Computed values

Compound & Symmetry & Case & Method & Remark & Result \\
\hline
halite-type Al0.75Sc0.25N with boron replacing 12.5% of the host cations & - & zero external stress, random alloy modelled by one Al30Sc12B6N48 SQS & r²SCAN & the same calculation in r2SCAN+rVV10 missed its lab check & total energy difference with respect to the wurtzite phase 191.3 meV per formula unit \\
acetylacetone (enol) adsorbed on α-cristobalite SiO2(101) with 2.4 OSiMe3 and 2.4 OH per nm² & - & coverage 0.61 per nm², intact & RPBE-D3//r2SCAN+rVV10 & not checked against measurements; distant slab atoms move, so it may depend on the cell's size; one of several forms of this termination; at best metastable, as a reacted form is lower in r2SCAN+rVV10 & ΔE_ads (negative means binding) -0.61 eV \\
zinc oxide & P63mc & (0001) intrinsic stacking fault with ...ABABCBCB... stacking, ε∥ = −2% (biaxial, in-plane, tension positive) & HSE06 on r2SCAN geometries & not checked against measurements & planar fault energy 28.9 mJ/m² \\
amorphous In-Ga-Zn oxide (In:Ga:Zn = 2:3:1) & - & O atom (bonded to 3 In and 1 Zn; 2.80 Å from the defect) at interstitial H (charge +1; as a hydroxyl; nearest metals Ga at 2.4 Å, In at 2.4 Å, Zn at 2.5 Å, Ga at 2.6 Å and Ga at 2.9 Å) & HSE06 on r2SCAN geometries & such values missed their lab check; a learned potential made the glass & ¹⁷O quadrupole coupling C_Q (eQV_zz/h) 2.10 MHz \\
reaction Co(CH3CH(CH2)CH3)Cl* → Co(CH3C(CH2)CH3)Cl* + H* on Al/Co-terminated CoAl(110) & - & - & harmonic transition-state theory on rev-vdW-DF2 & this method missed its lab check on barriers; the program warned about an electronic state; the barrier may be too low, as DFT didn't follow the whole path; the saddle is mainly another motion than the bond's breaking & decadic logarithm of the forward rate coefficient in s⁻¹ at 200 °C 10.0; decadic logarithm of the forward rate coefficient in s⁻¹ at 300 °C 10.5; decadic logarithm of the forward rate coefficient in s⁻¹ at 400 °C 10.9 \\
amorphous In-Zn-O with In:Zn = 1:1 & - & In atom (bonded to 6 O; 3.94 Å from the defect) at an O vacancy (charge 0; the missing O was bonded to 2 In and 3 Zn; nearest metals Zn at 1.7 Å, In at 2.0 Å, Zn at 2.2 Å, Zn at 2.6 Å and In at 2.6 Å) & HSE06 on r2SCAN geometries & such values missed their lab check, which had only other elements; a learned potential made the glass & nuclear quadrupole interaction constant C_Q(¹¹⁵In) 144 MHz \\
free pair of neutral silver and tantalum atoms & - & zero of energy at infinitely separated atoms, lowest electronic state obtained & scalar-relativistic CCSD(T) & not checked against measurements & pair potential V(r) at r = 0.9 Å 397.6 eV; pair potential V(r) at r = 1 Å 242.5 eV \\
Ni5Al3 & Cmmm & - & r2SCAN+rVV10//rev-vdW-DF2 & - & ΔEf -0.55 eV atom⁻¹ \\